First-principles data

compound  method  remark  result
Si0.59375Ge0.28125Sn0.125/Si0.21875Ge0.6875Sn0.09375 on Si0.15625Ge0.84375(001)  HSE06 + SOC  -  ΔEc (second layer relative to the first layer) 0.209 eV; ΔEv (first layer relative to the second layer) -0.326 eV; calculated band gap Eg of the first layer 0.811 eV; calculated band gap Eg of the second layer 0.694 eV
monolayer Bi₂Se₃ in contact with Os(101̄0)  r²SCAN+rVV10  the sheet didn't stay whole  unrelaxed work of adhesion 3.413 J/m2; interlayer distance 2.017 Å; WF of the contact 5.174 eV; ΔE_vac on adding the sheet -0.052 eV
InGaAs₂(100) [zincblende (110)]/ZnSnAs₂(110) heterojunction  r²SCAN+rVV10  not checked against measurements  ΔEv (film relative to the substrate) -0.03 eV; ΔEc (film relative to the substrate) -0.07 eV
In0.0625Al0.1875Ga0.75Sb/In0.875Ga0.125As0.8125Sb0.1875 on GaSb(110)  HSE06 + SOC  -  ΔEc (second layer relative to the first layer) -1.011 eV; ΔEv (first layer relative to the second layer) 0.395 eV; calculated band gap Eg of the first layer 0.765 eV; calculated band gap Eg of the second layer 0.149 eV